First-principles data

A substitutional indium impurity at the tin site (next to 14 Li) in Li7Sn2 [Cmmm] (1 in 8) was studied in DFT (PBEsol), where its substitutional energy equals 0.9 eV.
Within PET-OMat-S (machine-learned potential), CoPdGe2 [Pmn2_1] is found to have a lowest ω_opt(Γ) (< 0 if imaginary) of 86.60 1/cm.